Simulation summary

Task: estimate the GGA-PBEsol result for Sc3SbSe2 [C2/c, monoclinic].
Answer: shear modulus 45 GPa and Young's modulus E 114 GPa

Task: estimate the r2SCAN meta-GGA result for AlFeHf [Cmcm, orthorhombic].
Answer: shear modulus 94 GPa and Young's modulus E 228 GPa

Q: What does r2SCAN meta-GGA give for YLiGe [P-62m, hexagonal]?
A: The shear modulus is 52 GPa and the Young's modulus E is 122 GPa.

Q: What does r2SCAN meta-GGA give for HfY3N4 [R-3m, rhombohedral]?
A: The shear modulus is 144 GPa and the Young's modulus E is 347 GPa.

Task: estimate the r2SCAN meta-GGA result for CoSn-type TlPt.
Answer: shear modulus 40 GPa and Young's modulus E 107 GPa

Task: estimate the r2SCAN meta-GGA result for Ga2CuSc3 [P-3m1, trigonal].
Answer: shear modulus 43 GPa and Young's modulus E 111 GPa

Task: estimate the r2SCAN meta-GGA result for VSc2Te4 [Cm, monoclinic].
Answer: shear modulus 30 GPa and Young's modulus E 74 GPa

Q: What does r2SCAN+rVV10 give for Sr2AgHg [Amm2]?
A: The shear modulus is 13 GPa and the Young's modulus E is 34 GPa.

Q: What does r2SCAN meta-GGA give for Ni5Cu7 [Cmmm]?
A: The shear modulus is 72 GPa and the Young's modulus E is 192 GPa.

Q: What does r2SCAN meta-GGA give for ZnCs2Te2 [Ibam, orthorhombic]?
A: The shear modulus is 6 GPa and the Young's modulus E is 16 GPa.

Task: estimate the GGA-PBEsol result for Cu4SiP8 [I41/a, tetragonal].
Answer: shear modulus 58 GPa and Young's modulus E 147 GPa

Q: What does r2SCAN+rVV10 give for Cu2Ga2Te3S [C2]?
A: The shear modulus is 30 GPa and the Young's modulus E is 79 GPa.

Task: estimate the r2SCAN meta-GGA result for CrHfSi [Pnma, orthorhombic] (spin polarization neglected).
Answer: shear modulus 109 GPa and Young's modulus E 273 GPa

Task: estimate the r2SCAN meta-GGA result for In4As3N [P-43m].
Answer: shear modulus 29 GPa and Young's modulus E 77 GPa

Q: What does GGA-PBEsol give for Al2ErSi2 [P-3m1, trigonal]?
A: The shear modulus is 43 GPa and the Young's modulus E is 110 GPa.

Q: What does r2SCAN meta-GGA give for high-temperature trivanadium pentoxide?
A: The shear modulus is 85 GPa and the Young's modulus E is 226 GPa.